First-principles data

calcium silver copper fluoride (CaAg2CuF8) [I-4]
functional: r²SCAN
density: 5.176 g/cm³
mean distance to the nearest neighbour: 2.009 Å
lattice constant a: 5.614 Å
lattice constant c: 9.595 Å
mean distance from the Ca site to its 8 nearest neighbours: 2.399 Å

lutetium copper cadmium arsenide (LuCuCdAs2) [P3m1]
functional: PET-MAD-S 1.6 (machine-learned potential)
formation energy: -0.7 eV per atom

titanium tantalum aluminum carbide (Ti3TaAl2C2) [P-3m1]
functional: r²SCAN
volume: 14 Å³ per atom

AlB3As4 [R3m]
functional: GFN1-xTB (tight binding)
theoretical band gap: 0.0 eV